Calculated properties

| Crystal | Symmetry | Theory | Density of states within about 0.4 eV of the Fermi level [states/eV per atom] |
|---|---|---|---|
| MgScCu2 | P4/mmm | TASK | 0.450 |